Crystal  Method  Remark  Result
In0.1875Al0.625Ga0.1875As–AlGaAs (Al fraction 0.625) heterointerface on a (001) AlP0.625Sb0.375 substrate  HSE06+SOC  -  conduction band offset of Al0.625Ga0.375As with respect to In0.1875Al0.625Ga0.1875As -0.011 eV; valence band offset of In0.1875Al0.625Ga0.1875As with respect to Al0.625Ga0.375As -0.029 eV; calculated band gap E_g of In0.1875Al0.625Ga0.1875As 1.903 eV; calculated band gap E_g of Al0.625Ga0.375As 1.863 eV
Hg0.25Zn0.75S0.1875Se0.8125/ZnS0.875Te0.125 on GaAs(110)  HSE06+SOC  -  conduction band offset of ZnS0.875Te0.125 with respect to Hg0.25Zn0.75S0.1875Se0.8125 0.442 eV; valence band offset of Hg0.25Zn0.75S0.1875Se0.8125 with respect to ZnS0.875Te0.125 0.182 eV; calculated band gap E_g of Hg0.25Zn0.75S0.1875Se0.8125 1.591 eV; calculated band gap E_g of ZnS0.875Te0.125 2.215 eV
germanium–CdMgS (Cd fraction 0.25) heterointerface on a (110) Ge substrate  HSE06+SOC  this method failed a lab check: barrier for electrons  conduction band offset of Cd0.25Mg0.75S with respect to Ge 0.112 eV
MgTe/CdTe on CdTe(001)  HSE06+SOC  -  conduction band offset of CdTe with respect to MgTe -1.006 eV; valence band offset of MgTe with respect to CdTe -0.663 eV; calculated band gap E_g of MgTe 2.935 eV; calculated band gap E_g of CdTe 1.266 eV
Sr0.5Pb0.5ZrO3–lead hafnate heterointerface on a (001) PbHfO3 substrate  a dielectric-dependent hybrid+SOC  this method failed a lab check: barrier for electrons  conduction band offset of PbHfO3 with respect to Sr0.5Pb0.5ZrO3 -0.852 eV
GaAs0.1875Sb0.8125/In0.625Al0.375As0.75Sb0.25 on GaSb(001)  HSE06+SOC  -  conduction band offset of In0.625Al0.375As0.75Sb0.25 with respect to GaAs0.1875Sb0.8125 -0.111 eV; valence band offset of GaAs0.1875Sb0.8125 with respect to In0.625Al0.375As0.75Sb0.25 0.416 eV; calculated band gap E_g of GaAs0.1875Sb0.8125 0.371 eV; calculated band gap E_g of In0.625Al0.375As0.75Sb0.25 0.676 eV
In0.125Ga0.875N/GaN on GaN(0001)  HSE06+SOC  -  conduction band offset of GaN with respect to In0.125Ga0.875N 0.340 eV; calculated band gap E_g of In0.125Ga0.875N 2.746 eV; calculated band gap E_g of GaN 3.223 eV
germanium–Zn0.625Mg0.375S0.6875Se0.3125 heterointerface on a (110) GaAs substrate  HSE06+SOC  this method failed a lab check: barrier for electrons  conduction band offset of Zn0.625Mg0.375S0.6875Se0.3125 with respect to Ge 0.099 eV
Cd0.1875Mg0.8125S0.8125Se0.1875/Al0.6875Ga0.3125As0.875P0.125 on Ge(110)  HSE06+SOC  this method failed a lab check: barrier for electrons  conduction band offset of Al0.6875Ga0.3125As0.875P0.125 with respect to Cd0.1875Mg0.8125S0.8125Se0.1875 0.141 eV
InAsP (P fraction 0.0625)–AlGaSb (Al fraction 0.5625) heterointerface on a (110) GaSb substrate  HSE06+SOC  -  conduction band offset of Al0.5625Ga0.4375Sb with respect to InAs0.9375P0.0625 1.316 eV; valence band offset of InAs0.9375P0.0625 with respect to Al0.5625Ga0.4375Sb -0.410 eV; calculated band gap E_g of InAs0.9375P0.0625 0.290 eV; calculated band gap E_g of Al0.5625Ga0.4375Sb 1.196 eV
GaAs0.25P0.75/Al0.875Ga0.125P on GaP(001)  HSE06+SOC  -  conduction band offset of Al0.875Ga0.125P with respect to GaAs0.25P0.75 -0.521 eV; valence band offset of GaAs0.25P0.75 with respect to Al0.875Ga0.125P 0.737 eV; calculated band gap E_g of GaAs0.25P0.75 1.987 eV; calculated band gap E_g of Al0.875Ga0.125P 2.203 eV
BaZrO3/BaZr0.25Sn0.75O3 on BaZrO3(001)  a dielectric-dependent hybrid+SOC  this method failed a lab check: barrier for electrons  conduction band offset of BaZr0.25Sn0.75O3 with respect to BaZrO3 -0.878 eV
SiSn (Sn fraction 0.0625)–SiGe (Ge fraction 0.125) heterointerface on a (110) Si substrate  HSE06+SOC  -  conduction band offset of Si0.875Ge0.125 with respect to Si0.9375Sn0.0625 0.105 eV; valence band offset of Si0.9375Sn0.0625 with respect to Si0.875Ge0.125 0.132 eV; calculated band gap E_g of Si0.9375Sn0.0625 0.778 eV; calculated band gap E_g of Si0.875Ge0.125 1.016 eV
indium phosphide–In0.9375Al0.0625As0.6875P0.3125 heterointerface on a (001) GaAs0.5625Sb0.4375 substrate  HSE06+SOC  -  conduction band offset of In0.9375Al0.0625As0.6875P0.3125 with respect to InP -0.235 eV; valence band offset of InP with respect to In0.9375Al0.0625As0.6875P0.3125 -0.384 eV; calculated band gap E_g of InP 1.394 eV; calculated band gap E_g of In0.9375Al0.0625As0.6875P0.3125 0.776 eV
SiGe (Ge fraction 0.5)–germanium heterointerface on a (110) Si0.875Sn0.125 substrate  HSE06+SOC  -  conduction band offset of Ge with respect to Si0.5Ge0.5 0.092 eV; valence band offset of Si0.5Ge0.5 with respect to Ge -0.481 eV; calculated band gap E_g of Si0.5Ge0.5 0.991 eV; calculated band gap E_g of Ge 0.602 eV
InAlN (In fraction 0.0625)–AlGaN (Al fraction 0.75) heterointerface on a (0001) In0.0625Al0.9375N substrate  HSE06+SOC  -  conduction band offset of Al0.75Ga0.25N with respect to In0.0625Al0.9375N -0.017 eV; calculated band gap E_g of In0.0625Al0.9375N 4.946 eV; calculated band gap E_g of Al0.75Ga0.25N 4.876 eV